First-principles data

Within DFT-r2SCAN, HfZr3Ga2 [Fmm2] is found to have a nearest neighbours (Ga–Ga) of 2.70 Å, a nearest neighbours (Hf–Ga) of 2.86 Å, a nearest neighbours (Zr–Ga) of 2.86 Å and a nearest neighbours (Zr–Zr) of 2.88 Å.
K2NaCoH6 [Fm-3m] was studied in DFT-r2SCAN, where its nearest neighbours (Co–H) equals 1.57 Å, its nearest neighbours (Na–H) equals 2.35 Å and its nearest neighbours (K–H) equals 2.80 Å.
Within r²SCAN+rVV10, KAg2AsBr6 [R3] is found to have a nearest neighbours (As–Br) of 2.60 Å, a nearest neighbours (Ag–Br) of 2.75 Å and a nearest neighbours (K–Br) of 3.16 Å.
Within DFT-r2SCAN, WMo2Al [Ama2] is found to have a nearest neighbours (Mo–Mo) of 2.47 Å, a nearest neighbours (W–Mo) of 2.48 Å and a nearest neighbours (Mo–Al) of 2.76 Å.